First-principles data

- InAgAs2 (space group P2/m, #10): optB88-vdW (remark: doubtful) mean Fermi speed 6.580 10⁵ m/s
- BaNi (space group P63/mmc): DFT (r2SCAN) (remark: doubtful) mean Fermi speed 2.444 10⁵ m/s
- MgCuInSn (space group P3m1): DFT (PBEsol) (remark: doubtful) mean Fermi speed 9.307 10⁵ m/s
- Ag3Cu (space group Pm-3m, #221): hybrid DFT (HSE06) (remark: doubtful) mean Fermi speed 10.76 10⁵ m/s